{"formula": "Mg2ZnO3", "sg": "P-3m1", "case": "neutral O vacancy (next to 6 Mg), 24-atom cell, from the pure elements", "xc": "PBE+D3", "remark": "doubtful: it includes the strain energy of another functional's geometry", "formation energy [eV]": 7.01}
{"formula": "Al₂InN₃", "sg": "P3m1, No. 156", "case": "substitutional cadmium impurity at the aluminum site (site 3 of 4), substitution level 1/12", "xc": "DFT (PBE)", "theoretical maximum bandgap in the neighbourhood of the Fermi energy [eV]": 1.025, "theoretical HOMO-LUMO energy gap ΔE_HL [eV]": 0.000}